Computed values

r2SCAN on HSE06 geometries predicts that vanadium (V, which isn't a vacancy) on Si's site next to a vacancy of C in 4H-SiC (space group P63mc) (4H polytype, charge -2, spin 1/2, on the hexagonal site of C and the quasi-cubic site of Si, about Cs symmetry, nucleus: Si with 4 C at 1.84 to 1.92 Å, 3.26 Å from the atom with the most spin, mean of 2 alike) (remark: the isotropic part lacks core polarization) has an isotropic part of the ²⁹Si hyperfine tensor of -21.5 MHz and an A_dip(²⁹Si) (A∥ = A_iso + 2A_dip) of -0.85 MHz.